DFT results

methylated amorphous SiO2 (a model of SiOCH), with 2.8 Si-CH3 and 1.4 OH per nm², bis(cyclopentadienyl)dimethylhafnium adsorbed, 1.45 nm² cell
functional: r2SCAN+rVV10
remark: one patch of a glass that a learned potential made; the slab may have a lower form
shortest distance from the molecule's H to the surface's H: 1.82 Å
net Bader charge of the adsorbed molecule: 0.02 e